| compound | symmetry | case | method | remark | residual resistivity ρ_↑ of the spin channel parallel to the initial magnetic moments [uOhm cm] | single-spin-channel residual resistivity ρ_0 (spin antiparallel to the initial magnetisation) [uOhm cm] |
|---|---|---|---|---|---|---|
| Co | P63/mmc | randomly placed Si atoms on Co sites, 6.2 per 100 lattice sites, begun with parallel moments, atoms at rest, averaged over directions | r2SCAN + Kubo-Greenwood on PBEsol geometries | not checked against measurements; this functional tends to overestimate metals' moments | 36 | 180 |